First-principles data

Crystal	Space group	System	Functional	Remark	Result
Zr2MnCd	P4/mmm	at 7.5 GPa	AM05	-	density of states within about 0.2 eV of the Fermi level 0.843 states/eV per atom; mean Fermi velocity 3.193 10⁵ m/s
A15 V3Ga	-	FM	PBEsol	-	density of states within about 0.2 eV of the Fermi level 1.829 states/eV per atom
WCrPt2	Cmmm	-	r²SCAN	not the ground state	density of states within about 0.2 eV of the Fermi level 0.821 states/eV per atom; mean Fermi velocity 3.438 10⁵ m/s; spin polarisation near the Fermi level 32.95 %; shear modulus (Hill average) 123.4 GPa; Young's modulus (Hill average) 314.6 GPa; largest spin moment on one atom 3.138 μB
HfTiGe	P4/nmm	+3% biaxial strain in the (110) plane	rMS-RPBEl	-	density of states within about 0.2 eV of the Fermi level 0.781 states/eV per atom
monoclinic MoSnSSe3	Cm	-	r2SCAN+rVV10	-	density of states within about 0.2 eV of the Fermi level 0.355 states/eV per atom
orthorhombic Cd3SSeTe	Imm2	-	BLYP	-	density of states within about 0.2 eV of the Fermi level 0.185 states/eV per atom
tetragonal Ti6CoPd	I4/mmm	-	r2SCAN+rVV10	-	density of states within about 0.2 eV of the Fermi level 1.124 states/eV per atom
hexagonal MnGa2Al6	P-62m	uniaxial strain ε = -2% along [0001]	r2SCAN+rVV10	-	density of states within about 0.2 eV of the Fermi level 0.271 states/eV per atom; energy relative to the unstrained cell 2.457 meV/atom; uniaxial stress, positive in tension -2.599 GPa
D022 NbAl3	I4/mmm	-	HISS	-	density of states within about 0.2 eV of the Fermi level 0.114 states/eV per atom
rhombohedral In3GaP4	R-3m	at 1.5 GPa	r²SCAN	doubtful	density of states within about 0.2 eV of the Fermi level 0.454 states/eV per atom
cubic Ba2VMoO6	Fm-3m	at 10 GPa	r²SCAN	-	density of states within about 0.2 eV of the Fermi level 0.339 states/eV per atom
monoclinic TaCu5	C2/m	-	r2SCAN+rVV10	-	density of states within about 0.2 eV of the Fermi level 0.356 states/eV per atom